GGA-PBEsol predicts that vacancy-ordered double perovskite Rb2SnBr6 in Fm-3m has a ΔH$_f$ of -1.36 eV atom⁻¹.

GGA-PBEsol predicts that Y$_4$As$_2$PSb in #65 has a ΔH$_f$ of -1.50 eV atom⁻¹.

r²SCAN predicts that Co$_8$Fe$_4$Si$_3$Ge in #123 has a ΔH$_f$ of -0.30 eV atom⁻¹.

GGA-PBEsol gives Ba8As4SeS in F-43m a ΔH$_f$ of -1.28 eV atom⁻¹.

rev-vdW-DF2 gives Cu2BiF8 in C2/m a ΔH$_f$ of -1.83 eV atom⁻¹.

optB86b-vdW gives niobium tetratelluride (NbTe$_4$) in #124 a ΔH$_f$ of -0.32 eV atom⁻¹.

GGA-PBEsol predicts that Y$_8$CoAu$_2$ in #12 has a ΔH$_f$ of -0.36 eV atom⁻¹.

GGA-PBEsol gives MgZrZn$_2$ in #123 a ΔH$_f$ of -0.20 eV atom⁻¹.

GGA-PBEsol gives HfTi$_2$Ru$_6$Fe$_3$C$_3$ in #12 a ΔH$_f$ of -0.30 eV atom⁻¹.

HSE06 gives TaVN in #156 (remark: doubtful: it includes the strain energy of another functional's geometry) a ΔH$_f$ of -0.91 eV atom⁻¹.

rVV10 predicts that Ti$_2$STe$_3$ in #6 has a ΔH$_f$ of -0.85 eV atom⁻¹.

HSE06 predicts that TiNb$_{10}$ in #12 (remark: doubtful: it includes the strain energy of another functional's geometry) has a ΔH$_f$ of 0.02 eV atom⁻¹.

r²SCAN gives Hf$_5$TeSe$_7$ in #8 a ΔH$_f$ of -1.40 eV atom⁻¹.

r²SCAN gives La$_2$C$_2$O in #15 a ΔH$_f$ of -1.42 eV atom⁻¹.

rMS-RPBEl gives TaTiRu$_4$Rh$_2$Al$_4$ in #107 (remark: doubtful: it includes the strain energy of another functional's geometry) a ΔH$_f$ of -0.84 eV atom⁻¹.

r²SCAN predicts that Ga$_2$Al$_3$P$_5$ in #8 has a ΔH$_f$ of -0.65 eV atom⁻¹.

LDA predicts that Rb$_2$TeBr$_4$I$_2$ in #87 has a ΔH$_f$ of -1.51 eV atom⁻¹.

optB88-vdW predicts that Cs2PoAt6 in Fm-3m (remark: doubtful: it includes the strain energy of another functional's geometry) has a ΔH$_f$ of -0.99 eV atom⁻¹.

GGA-PBEsol gives Sc6Ru5 in Immm a ΔH$_f$ of -0.44 eV atom⁻¹.

r²SCAN predicts that Fr$_5$HF$_4$ in #87 has a ΔH$_f$ of -2.25 eV atom⁻¹.

PET-MAD-S 1.6 (machine-learned potential) gives La$_3$PS$_2$ in #12 a ΔH$_f$ of -2.29 eV atom⁻¹.

optPBE-vdW gives V$_2$TaMoS$_8$ in #44 (remark: doubtful: it includes the strain energy of another functional's geometry) a ΔH$_f$ of -1.05 eV atom⁻¹.

r2SCAN+D3(BJ) gives Bi$_3$S$_4$ in #166 a ΔH$_f$ of -0.38 eV atom⁻¹.

GGA-PBEsol predicts that Cu2Ta3NbSb6 in Fmm2 has a ΔH$_f$ of -0.15 eV atom⁻¹.